[r²SCAN] monoclinic NiMn5N5 [C2/m]: B_0 = 174 GPa
[r2SCAN+rVV10] hexagonal ordered W0.25Mo0.75Se2 [P-6m2]: B_0 = 51 GPa
[r2SCAN+rVV10] Cu2TiTe3 [Imm2]: B_0 = 33 GPa
[r²SCAN] orthorhombic Re8OsIr [Amm2]: B_0 = 396 GPa